## MgSbAs in #24
hybrid DFT (HSE06) results
ρ_calc: 4.502 g cm⁻³
average nearest-neighbor distance: 2.650 Å
lattice parameter a: 4.818 Å
b lattice parameter: 7.786 Å
cell length c: 8.693 Å
mean As–neighbor distance (4 nearest neighbors): 2.653 Å

## Ga3AlBSb5 in Imm2
DFT (r2SCAN) results
ρ_calc: 5.328 g cm⁻³
average nearest-neighbor distance: 2.568 Å
lattice parameter a: 4.202 Å
b lattice parameter: 4.212 Å
cell length c: 30.14 Å
⟨dNN⟩ (Sb site, 4-fold coordination): 2.590 Å

## SnLi4SiS6 in #8
DFT (r2SCAN) results
ρ_calc: 2.422 g cm⁻³
average nearest-neighbor distance: 2.273 Å
lattice parameter a: 6.829 Å
b lattice parameter: 11.86 Å
cell length c: 6.214 Å
angle β between the conventional lattice vectors a and c: 90.62 °

## ZnAc2O4 in I4/mmm
DFT (r2SCAN) results
ρ_calc: 9.299 g cm⁻³
average nearest-neighbor distance: 2.230 Å
lattice parameter a: 3.955 Å
cell length c: 13.32 Å
⟨dNN⟩ (Zn site, 4-fold coordination): 1.978 Å

## HgSrBaAs2 in #36
DFT (r2SCAN) results
ρ_calc: 6.262 g cm⁻³
average nearest-neighbor distance: 2.935 Å
lattice parameter a: 4.544 Å
b lattice parameter: 17.65 Å
cell length c: 7.608 Å
mean first-shell distance ⟨R⟩ for the As site: 3.087 Å

## Al3VNb2 in #12
DFT (r2SCAN) results
ρ_calc: 5.552 g cm⁻³
average nearest-neighbor distance: 2.728 Å
lattice parameter a: 9.268 Å
b lattice parameter: 3.771 Å
cell length c: 5.792 Å
angle β between the conventional lattice vectors a and c: 110.2 °

## Sr2CaI6 in P-62m
DFT (r2SCAN) results
ρ_calc: 4.861 g cm⁻³
average nearest-neighbor distance: 3.430 Å
lattice parameter a: 8.923 Å
cell length c: 4.839 Å
mean Sr–neighbor distance (9 nearest neighbors): 3.554 Å
mean Ca–neighbor distance (9 nearest neighbors): 3.409 Å

## zincblende magnesium sulphide
DFT (r2SCAN) results
ρ_calc: 2.072 g cm⁻³
average nearest-neighbor distance: 2.448 Å
lattice parameter a: 5.653 Å
shortest Mg nearest-neighbor distance: 2.448 Å
lab value: a = 5.62 Å (zincblende); MgS (cubic, Fm-3m): density = 2.68 g/cm³ (298 K)

## GaPtCa in #194
DFT (r2SCAN) results
ρ_calc: 7.973 g cm⁻³
average nearest-neighbor distance: 2.720 Å
lattice parameter a: 4.318 Å
cell length c: 7.866 Å
⟨dNN⟩ (Ca site, 12-fold coordination): 3.175 Å

## PbPt4Ti4Si3 in #121
DFT (r2SCAN) results
ρ_calc: 9.843 g cm⁻³
average nearest-neighbor distance: 2.528 Å
lattice parameter a: 5.971 Å
cell length c: 11.95 Å
⟨dNN⟩ (Pb site, 4-fold coordination): 2.722 Å

## ScCa2Se3 in #71
DFT (r2SCAN) results
ρ_calc: 4.210 g cm⁻³
average nearest-neighbor distance: 2.834 Å
lattice parameter a: 4.043 Å
b lattice parameter: 5.763 Å
cell length c: 12.26 Å
⟨dNN⟩ (Sc site, 6-fold coordination): 2.817 Å

## AsPS3 in #7
r2SCAN+D3(BJ) results
ρ_calc: 2.907 g cm⁻³
average nearest-neighbor distance: 2.156 Å
lattice parameter a: 4.340 Å
b lattice parameter: 9.592 Å
cell length c: 11.87 Å
angle β between the conventional lattice vectors a and c: 110.9 °

## Rh2Cu3Al3 in P-62m
DFT (r2SCAN) results
ρ_calc: 7.319 g cm⁻³
average nearest-neighbor distance: 2.494 Å
lattice parameter a: 6.674 Å
cell length c: 2.808 Å
⟨dNN⟩ (Rh site, 11-fold coordination): 2.605 Å

## GaInS2 in #15
DFT (PBEsol) results
ρ_calc: 4.436 g cm⁻³
average nearest-neighbor distance: 2.454 Å
lattice parameter a: 9.792 Å
b lattice parameter: 7.957 Å
cell length c: 5.984 Å
angle β between the conventional lattice vectors a and c: 127.0 °

## Al3Ga3P2Sb4 in #156
DFT (r2SCAN) results
ρ_calc: 4.449 g cm⁻³
average nearest-neighbor distance: 2.514 Å
lattice parameter a: 4.178 Å
cell length c: 20.72 Å
⟨dNN⟩ (Sb site, 4-fold coordination): 2.620 Å

## calcium dioxide (CaO2) in #141
DFT (r2SCAN) results
ρ_calc: 2.361 g cm⁻³
average nearest-neighbor distance: 2.031 Å
lattice parameter a: 3.695 Å
cell length c: 14.85 Å
shortest Ca nearest-neighbor distance: 2.178 Å
lab value: CaO2 (I4/mmm): density = 3.23 g/cm³

## Na3Fr2Br2Cl3 in #8
DFT (r2SCAN) results
ρ_calc: 3.911 g cm⁻³
average nearest-neighbor distance: 2.955 Å
lattice parameter a: 15.69 Å
b lattice parameter: 4.606 Å
cell length c: 11.13 Å
angle β between the conventional lattice vectors a and c: 124.5 °

## TaMo3S4Se2Te2 in P3m1
rVV10 results
ρ_calc: 6.549 g cm⁻³
average nearest-neighbor distance: 2.571 Å
lattice parameter a: 3.370 Å
cell length c: 26.04 Å
⟨dNN⟩ (Ta site, 6-fold coordination): 2.502 Å

## Y3HfCu2 in P4/mmm
DFT (r2SCAN) results
ρ_calc: 6.961 g cm⁻³
average nearest-neighbor distance: 3.047 Å
lattice parameter a: 3.426 Å
cell length c: 11.63 Å
mean first-shell distance ⟨R⟩ for the Y site: 3.207 Å

## RbO4Cl in I-42m
DFT (r2SCAN) results
ρ_calc: 2.668 g cm⁻³
average nearest-neighbor distance: 1.694 Å
lattice parameter a: 5.633 Å
cell length c: 7.253 Å
⟨dNN⟩ (Rb site, 8-fold coordination): 2.977 Å
lab value: RbO4Cl (Pnma): density = 3.01 g/cm³

## Rh4TiScGe4 in #65
DFT (r2SCAN) results
ρ_calc: 8.143 g cm⁻³
average nearest-neighbor distance: 2.529 Å
lattice parameter a: 5.644 Å
b lattice parameter: 10.17 Å
cell length c: 5.648 Å
mean Sc–neighbor distance (16 nearest neighbors): 3.151 Å

## FeRhAl2 in P4/mmm
DFT (r2SCAN) results
ρ_calc: 7.161 g cm⁻³
average nearest-neighbor distance: 2.496 Å
lattice parameter a: 2.907 Å
cell length c: 5.839 Å
⟨dNN⟩ (Rh site, 14-fold coordination): 2.719 Å

## Nb5TaAsSb5 in #44
DFT (r2SCAN) results
ρ_calc: 8.893 g cm⁻³
average nearest-neighbor distance: 2.758 Å
lattice parameter a: 3.651 Å
b lattice parameter: 3.687 Å
cell length c: 36.87 Å
⟨dNN⟩ (Sb site, 6-fold coordination): 2.793 Å

## Ag2GeTe2Se in #36
DFT (r2SCAN) results
ρ_calc: 5.861 g cm⁻³
average nearest-neighbor distance: 2.561 Å
lattice parameter a: 13.26 Å
b lattice parameter: 7.536 Å
cell length c: 7.061 Å
⟨dNN⟩ (Se site, 4-fold coordination): 2.586 Å